First-principles data

## CsAg(NO3)2 in C2/m, electrons
HSE06 with spin–orbit coupling results
S at carrier concentration 1e+18 cm⁻³ and T = 900 K: -787 μV/K
S at carrier concentration 1e+19 cm⁻³ and T = 900 K: -588 μV/K
S at carrier concentration 1e+20 cm⁻³ and T = 900 K: -390 μV/K
S at carrier concentration 1e+21 cm⁻³ and T = 900 K: -191 μV/K

## CaF6Ni in R-3, holes in the valence band
r2SCAN+U with spin–orbit coupling results
remark: The holes are so heavy that they may hop rather than move in bands, which the calculation assumes
S at carrier concentration 1e+18 cm⁻³ and T = 900 K: 906 μV/K
S at carrier concentration 1e+19 cm⁻³ and T = 900 K: 708 μV/K
S at carrier concentration 1e+20 cm⁻³ and T = 900 K: 509 μV/K
S at carrier concentration 1e+21 cm⁻³ and T = 900 K: 311 μV/K

## Cu3RbS2 in C2/m, holes in the valence band
HSE06 with spin–orbit coupling results
S at carrier concentration 1e+18 cm⁻³ and T = 900 K: 702 μV/K
S at carrier concentration 1e+19 cm⁻³ and T = 900 K: 504 μV/K
S at carrier concentration 1e+20 cm⁻³ and T = 900 K: 305 μV/K
S at carrier concentration 1e+21 cm⁻³ and T = 900 K: 115 μV/K

## CRh3Sc in Pm-3m, conduction-band electrons
r2SCAN with spin–orbit coupling results
remark: The undoped crystal's own electrons and holes change the coefficient by 10 μV/K or more up to 10²¹ per cm³ at 300 K, up to 10²¹ at 600 K and up to 10²¹ at 900 K, and the second set's often at heavier doping and lower temperature too. Those values, of which some even have their sign reversed, hang on the overlap, and on giving electrons and holes the same relaxation time. r2SCAN can close a real gap. HSE06 gives these bands no gap
S at carrier concentration 1e+18 cm⁻³ and T = 900 K: 37 μV/K
S at carrier concentration 1e+19 cm⁻³ and T = 900 K: 36 μV/K
S at carrier concentration 1e+20 cm⁻³ and T = 900 K: 25 μV/K
S at carrier concentration 1e+21 cm⁻³ and T = 900 K: -62 μV/K